First-principles data

* OH-terminated m-HfO2(001) (7.6 bridging OH nm⁻²), surface Hf atom (bonded to 6 O, and to N of the adsorbate; 1.0 Å below the adsorbate-free surface's top heavy atom; one of 2 alike) beside intact adsorbed Hf(NMe2)4, areal coverage of 0.95 per square nanometer: r²SCAN ΔSCF on r²SCAN+rVV10 geometries (remark: its lab check passed, but had no case like this; at best metastable, as a reacted form is lower; less sure for a transition metal in a compound) hafnium 4f7/2 core-electron binding energy shift (ΔCEBE) from the same level in the substrate -0.16 eV, initial-state contribution to the substrate-referenced hafnium 4f7/2 binding-energy shift -0.20 eV, final-state term of ΔEB(Hf 4f7/2) relative to the substrate peak 0.04 eV